CuScMgP2 (#156) by DFT (PBEsol) -> wavenumber of the lowest-lying optical phonon at the Brillouin zone centre (negative if imaginary) 93.58 1/cm
1T-titanium ditelluride (#164), +3% [1-100]/[11-20] shear strain by r²SCAN+D3(BJ) -> wavenumber of the lowest-lying optical phonon at the Brillouin zone centre (negative if imaginary) 103.1 1/cm
CaSrNBr (#186) by DFT (PBEsol) -> wavenumber of the lowest-lying optical phonon at the Brillouin zone centre (negative if imaginary) 50.14 1/cm, average high-frequency dielectric constant 5.135, long-wavelength refractive index n∞ averaged over polarisation directions 2.266
Pd3Ca2Si (#166) by hybrid DFT (HSE06) -> wavenumber of the lowest-lying optical phonon at the Brillouin zone centre (negative if imaginary) 78.18 1/cm
TiHf2SiC4 (#156) by MACE-MPA-0+D3(BJ) (machine-learned potential) (remark: doubtful: it relaxed to a cell whose proportions differ from the given one's by over 8%) -> wavenumber of the lowest-lying optical phonon at the Brillouin zone centre (negative if imaginary) 60.32 1/cm
dizirconium carbide (#164) by PET-MAD-S 1.6 (machine-learned potential) -> wavenumber of the lowest-lying optical phonon at the Brillouin zone centre (negative if imaginary) 181.0 1/cm
Ag2LaCaAs2 (#164) by DFT (PBEsol) -> wavenumber of the lowest-lying optical phonon at the Brillouin zone centre (negative if imaginary) 68.60 1/cm, phonon contribution to the basal-plane electrical resistivity at 300 K 43.72 μΩ-cm, phonon-limited resistivity along the c axis at 300 K 134.8 μΩ-cm, total EPC strength λ 0.407, electronic mean free path at T = 300 K 4.600 nm
Rb2AgRhH6 (P-3m1) by WC -> wavenumber of the lowest-lying optical phonon at the Brillouin zone centre (negative if imaginary) 15.67 1/cm
Al4PSb3 (#156) by PET-OMat-S (machine-learned potential) -> wavenumber of the lowest-lying optical phonon at the Brillouin zone centre (negative if imaginary) 41.27 1/cm
Al2Ni3PdTi2 (#115), +1.5% [001]/[100] shear strain by DFT (PBEsol) -> wavenumber of the lowest-lying optical phonon at the Brillouin zone centre (negative if imaginary) 71.43 1/cm
AgNa2Cl3 (#71), biaxially strained by +2% in the (001) plane by PBEsol+D3(BJ) -> wavenumber of the lowest-lying optical phonon at the Brillouin zone centre (negative if imaginary) 50.66 1/cm
TlKRb2Cl4 (#10) by hybrid DFT (HSE06) -> wavenumber of the lowest-lying optical phonon at the Brillouin zone centre (negative if imaginary) 34.28 1/cm